r2SCAN+rVV10 gives the etch step (*Ge)(*Si)(*SiCl)GeCl + H(g) → (*Ge)(*Si)GeHCl + *SiCl• (H• breaking the Ge-Si dimer bond, from the Ge side) on chlorine-passivated Si$_{0.5}$Ge$_{0.5}$(100)-2×1 surface with a single Cl bonded to every dimer atom (at a site with one Ge that starts bonded to Cl at 2.16, Si at 2.41, Si at 2.47 and Ge at 2.44 Å, whose 2.47 Å bond breaks, 1.22 nm² cell) (remark: this method missed its lab check on barriers; for an etchant aimed at that atom, though a free one may go elsewhere; no saddle was found; one random arrangement of the alloy; semilocal DFT tends to lower or remove radicals' barriers) an activation barrier (from the start of the path) of 0.00 eV.

harmonic transition-state theory on r2SCAN+rVV10//rev-vdW-DF2 predicts that the reaction Mo(cyclo[CCHCHCHCH])* → Mo* + cyclo[CCHCHCHCH]* on Si-terminated hexagonal MoSi2(10-11) (remark: the same calculation in rev-vdW-DF2 missed its lab check on barriers; DFT didn't follow the whole path) has a log10 of the forward rate constant in s⁻¹ (200 °C) of -10.3, a log10 of the forward rate constant in s⁻¹ (300 °C) of -6.1, a log10 of the forward rate constant in s⁻¹ (400 °C) of -3.1 and a log10 of the backward rate constant in s⁻¹ (300 °C, per site at unit coverages) of 9.6.

HSE06 ΔSCF on r2SCAN+rVV10 geometries gives an F atom (bonded to Ti of the surface) of reacted ClF3 (split into ClF2 (on O) and F (on Ti)) on clean anatase TiO$_2$(101) (θ = 0.86 nm⁻²) (remark: not checked against measurements; other products may be lower) a core-level F 1s binding-energy shift (relative to F bonded to Cl in gaseous ClF3, a mean over 3 such atoms) of -3.73 eV.

r2SCAN ΔSCF predicts that an In atom (with a share of the trapped electrons; neighbours O at 2.14, 2.25, 2.26 and 2.27 Å; nearest metal In at 3.03 Å; 3.35 Å from the defect) at interstitial H (charge -1; as a hydroxyl; nearest metals Zn at 2.5 Å, In at 2.6 Å, In at 2.6 Å, In at 2.7 Å and In at 3.1 Å) in In-Zn-O in the amorphous phase (In:Zn at. ratio 5:1) (remark: not checked against measurements; a learned potential made the glass; it may ionize in a larger cell; metals trap two of the electrons, and in HSE06 such forms are almost never as stable as charge +1; includes a lasting rearrangement of the glass; without the cell's charged background, about 0.2 eV higher per unit of positive charge) has a core-level In 3d binding-energy shift (relative to its element's mean in the defect-free film) of -0.49 eV.

r2SCAN with a full core hole predicts that an O atom (of a hydroxyl; neighbours In at 2.09 Å (which has 5 O), In at 2.14 Å (6 O), In at 2.55 Å (6 O); H at 0.992 Å; 0.99 Å from the defect) at interstitial H (charge +1; as a hydroxyl; nearest metals In at 2.5 Å, In at 2.5 Å, In at 2.8 Å, In at 3.0 Å and In at 3.1 Å) in In-Ga-O in the amorphous phase (In:Ga at. ratio 2:1) (remark: such values missed their lab check; a learned potential made the glass) has a shift of the onset of the O K-edge absorption (relative to the same atom without the defect) of 2.08 eV and a shift of the centroid of the O K-edge absorption (relative to the same atom without the defect) of 0.99 eV.

GGA-PBEsol predicts that P42/nmc-phase Hf$_{0.5}$Zr$_{0.5}$O$_2$ whose cation sites are 6.25% Er and whose O sites are 1.56% vacant, the vacancies compensating the dopant (lattice-matched to the polar phase's (001) plane under 0% biaxial strain, own minimum-energy orientation, cation disorder from a single Hf$_{15}$Zr$_{15}$Er$_2$O$_{63}$ SQS) (remark: the same calculation in r2SCAN+rVV10 missed its lab check; the tetragonal cell is distorted, and is tetragonal only on average) has an energy relative to the polar Pca21 film of 27.6 meV per formula unit.

r2SCAN ΔSCF gives an O atom (neighbours Ga at 1.85 Å (which has 3 O), Zn at 1.87 Å (4 O), In at 2.05 Å (5 O); 3.52 Å from the defect) at an O vacancy holding one H (charge -1; as H on metal; the missing O was bonded to 1 In, 2 Ga and 1 Zn; nearest metals Zn at 1.9 Å, Ga at 1.9 Å, In at 2.5 Å, Ga at 2.9 Å and Ga at 3.1 Å) in amorphous InGaZnO$_4$ (a-InGaZnO$_4$) (remark: not checked against measurements; a learned potential made the glass; it may ionize in a larger cell; metals trap two of the electrons, and in HSE06 such forms are almost never as stable as charge +1; includes a lasting rearrangement of the glass; without the cell's charged background, about 0.2 eV higher per unit of positive charge) a core-level O 1s binding-energy shift (relative to its element's mean in the defect-free film) of -0.52 eV.

r2SCAN+rVV10 predicts that a loss peak (mostly the bend of OH bonded to Hf and Si) in the infrared difference spectrum (after less before, reacting groups only, field normal to the surface, 20 cm-1 line width) of the step O-HfCl3* + H → O-HfCl2* + HCl (earlier: HfCl4 binds at O-H and loses Cl as HCl) on alpha-cristobalite SiO$_2$ (101) surface carrying 4.9 × 10¹⁴ single silanols/cm² (simulation cell of 1.6 nm²) (remark: such values missed their lab check in r2SCAN+rVV10; the product may have lower forms) has a harmonic wavenumber of 1136 cm-1.

G0W0@ωB97X-D3(BJ)//ωB97X-D3(BJ) predicts that gaseous SnMe(OMe)2 (name: dimethoxo(methyl)tin) (remark: not checked against measurements) has a binding energy of occupied level 1 (counted from the highest, with levels of like energy grouped) of 8.2 eV, a binding energy of occupied level 2 (counted from the highest, with levels of like energy grouped) of 10.0 eV, a binding energy of occupied level 3 (counted from the highest, with levels of like energy grouped) of 10.3 eV, a binding energy of occupied level 4 (counted from the highest, with levels of like energy grouped) of 10.6 eV, a binding energy of occupied level 5 (counted from the highest, with levels of like energy grouped) of 10.9 eV and a binding energy of occupied level 6 (counted from the highest, with levels of like energy grouped) of 11.3 eV.

RPBE on r2SCAN geometries gives solute Y atoms in tantalum hemicarbide (P-3m1) (rich limits from the elemental reference phases or the onset of spontaneous vacancy formation, neglecting secondary compound phases) (remark: the same calculation in r2SCAN missed its lab check) an equilibrium activation energy of diffusion by Ta vacancies, from its most stable site (Ta-rich) of 8.13 eV and an equilibrium activation energy of diffusion by Ta vacancies, from its most stable site (C-rich) of 7.14 eV.

ωB97M-V/SMD//B3LYP-D4 with no outer waters gives [Hf(H$_3$SiO$_4$)$_2$(OH)$_4$]²⁻ in aqueous solution (octahedral, singlet, ligand bound by 2 O, protonated at O ×6; ligand, in any protonation state: silicate) a lowest Wiberg bond order from Hf to the ligand's O of 0.52, a highest Wiberg bond order from Hf to the ligand's O of 0.59, a lowest Wiberg bond order from Hf to hydroxide of 0.47 and a highest Wiberg bond order from Hf to hydroxide of 0.74.

r2SCAN meta-GGA predicts that an O atom (bonded to 2 In and 2 Ga at 1.85 to 2.42 Å) in a-InGaZnO (In:Ga:Zn = 3:2:1) (pristine structure from quench run 6) (remark: such values missed their lab check; a learned potential made the glass) has a quadrupole coupling C_Q of ¹⁷O of 3.87 MHz and a field-gradient asymmetry η of 0.49.

r2SCAN ΔSCF on r2SCAN+rVV10 geometries predicts that a C atom (bonded to N and 3 C; one of 2 alike) of intact adsorbed SiH2(NHtBu)2 on bare Mo(110) slab (θ = 0.65 nm⁻²) (remark: not checked against measurements; at best metastable, as a reacted form is lower) has a core-level C 1s binding-energy shift (relative to C bonded to N and 3 C in gaseous SiH2(NHtBu)2, after adding the adsorbate-free surface's work function) of -0.29 eV, an initial-state part of the C 1s shift (relative to C bonded to N and 3 C in gaseous SiH2(NHtBu)2, after adding the adsorbate-free surface's work function) of 1.58 eV and a final-state (screening) part of the C 1s shift (relative to C bonded to N and 3 C in gaseous SiH2(NHtBu)2, after adding the adsorbate-free surface's work function) of -1.87 eV.

RPBE on r2SCAN geometries gives Pd on Zr's site in amorphous Zr41Si11N48 (mean over sites) (remark: not checked against measurements; a learned potential made the glass; some hops differ from the host atom's; other atoms move most in some hops; some hops don't start from their lowest state; sites were chosen for an easy hop of the host's atom) an activation energy of the vacancy hop relative to Zr's own (barrier difference less binding) of -1.39 eV.

rev-vdW-DF2 predicts that the band of the scissor of NH2 bonded to Si (mixed with the scissor of NH2 bonded to Hf and Si; one mode per cell) at the reacting site after the step N-H* + N-HfCl3* → (N)2HfCl2* + HCl (earlier: HfCl4 binds at N-H and loses Cl as HCl) on NH$_2$/NH-terminated β-Si$_3$N$_4$(0001) (6.0 NH$_2$ nm⁻², 6.0 NH nm⁻²) (simulation cell of 1.5 nm²) (remark: such values missed their lab check in r2SCAN+rVV10; the product may have lower forms) has a harmonic wavenumber of 1504 cm-1.

r2SCAN meta-GGA predicts that the Σ5 (210)[001] symmetric tilt grain boundary of face-centred cubic iridium (30-site bicrystal, 3.9 Å wide at its narrowest, GBs every 13 Å, 450 eV basis cutoff, strained along the GB normal at 0 K with lateral lattice constants fixed, ε = 0 at the pristine bicrystal length, positive = tensile) (remark: a rearranged structure's, as it has already given way in part) has a normal stress (at 12% strain) of 20.4 GPa, a normal stress (at 15% strain) of 27.5 GPa and a normal stress (at 18% strain) of 32.1 GPa.

TASK on r2SCAN+rVV10 geometries gives tetragonal (P4mm) PbZr$_{0.5}$Ti$_{0.5}$O$_3$(001) sandwiched between short-circuited Au(001) electrodes (17 cation planes thick, ending in PbO, ordered alloy, fcc Au strained to fit the film, abrupt single-domain model) (remark: not checked against measurements) an out-of-plane electric field in the film (negative if it opposes the polarization) of -4.1 MV/cm.

rev-vdW-DF2 predicts that the band of the symmetric C-H stretch of CH2 bonded to C and Zn (one mode per cell) at the reacting site after the step O-SiMe3* + ZnEt2 → O-ZnEt* + SiMe3Et (earlier: SiMe3(NMe2) binds at O-H and loses NMe2 as HNMe2) on hydroxylated α-Al2O3(0001), with 15.3 bridging OH per nm² (1.4 nm² cell) (remark: such values missed their lab check in r2SCAN+rVV10; the product may have lower forms) has a harmonic wavenumber of 2928 cm-1.

r2SCAN meta-GGA gives boron trapped by the niobium vacancy in niobium disilicide (P6$_2$22) (B adjacent to 4 Si) (remark: not checked against measurements) a binding energy of interstitial B to the vacancy (positive if they attract, without zero-point energy) of 0.61 eV and a binding energy of interstitial B to the vacancy (positive if they attract, with zero-point energy) of 0.61 eV.

PBE0-D3(BJ)/SMD//B3LYP-D4 predicts that HF- and H$_3$O⁺-induced rupture of the Si-O linkage in the Si(C$_6$H$_5$)(OH)$_2$-OSiH$_3$ cluster (a model of a low-k film or a silane monolayer) in aqueous solution (with 3 extra waters treated explicitly, 1 mol L⁻¹ preassembled etchant, via an associative path other than the lowest path identified) (remark: this method missed its lab check) has a Gibbs energy barrier at 25 °C (largest rise from the reactants or any minimum reached first) of 65.8 kJ/mol.

optB88-vdW on rev-vdW-DF2 geometries predicts that an ordered monolayer of the sulfonic acid C18H38O3S (R-SO3H → RSO3* + ½ H2, R = octadecyl) on clean NiAl(110) (2-molecule cell, 3.46 molecules/nm²) (remark: this kind of calculation missed its lab check; such changes were mostly too negative; noisy by about 0.05 eV) has a change in work function on coating of -0.64 eV.

GGA-PBEsol predicts that perovskite BaZrO3 with 4 Hf for Zr in 8 formula units (one quasi-random cell, stress-free, space group P2/m) (remark: not checked against measurements; its symmetry isn't settled) has a lowest zone-center optical phonon (40-atom cell, no LO-TO splitting) of 17 cm-1 and a highest zone-center optical phonon (40-atom cell, no LO-TO splitting) of 804 cm-1.

HSE06 hybrid DFT gives interstitial Fe in In4AsP3 (P-43m) (an ordered alloy, with the pure elements as reservoirs) (remark: a lower state may be missing; a hybrid suits this metal reservoir poorly; not checked against measurements) a formation energy with Fermi level in mid gap of 1.16 eV, a most stable charge with Fermi level in mid gap of 2 e, a formation energy with Fermi level at valence band top (charge +2) of 0.01 eV and a formation energy with Fermi level at valence band top (charge +1) of 0.66 eV.

GGA-PBEsol gives layered hexagonal (held flat) ZnO with Li on 4.17% of the cation sites and Y on 4.17% of the cation sites (stress-free, one quasi-random Zn44Li2Y2O48 cell) (remark: not checked against measurements) an energy relative to the wurtzite phase of 98.2 meV per formula unit.